Q: What does HSE06-D3(BJ)//r2SCAN+rVV10 give for (cyclopentadienyl)indium adsorbed on amorphous SiO₂ film surface with an areal OH density of 4.1/nm² (1.45 nm² supercell) (remark: not checked against measurements; one patch of a glass that a learned potential made; the reference surface relaxed to a lower form; the slab has a lower form)?
A: The molecular adsorption energy, E(surface + molecule) − E(surface) − E(molecule) is -0.94 eV.